Simulation summary

defect of charge +2 consisting of holes self-trapped as a peroxide in an amorphous oxide of indium, gallium and zinc in the atomic ratio 3:1:1, on atoms within a few Å of an O site at the top of the valence band, originally bonded to Zn at 1.98 Å, Ga at 2.01 Å, In at 2.14 Å, In at 2.27 Å / HISS (remark: a learned potential made the glass; not checked against measurements, and a related check on crystals missed; one site in one model) / transition level (0/+2) below E<sub>c</sub> 1.78 eV / transition level (0/+2) above E<sub>v</sub> 1.23 eV
siloxane-bridged α-quartz SiO<sub>2</sub>(0001) with 7.0 HCl/nm² adsorbed on the bare surface, reaction HCl(g) → HCl(surface, split or whole), 1.44 nm² cell / HSE06//r²SCAN+rVV10 (remark: not checked against measurements; a rebuilt layer, which a real surface needn't reach) / mean reaction energy between zero coverage and this coverage -0.40 eV / mean differential reaction energy over the coverage step from 4.9 per nm² to this coverage -0.07 eV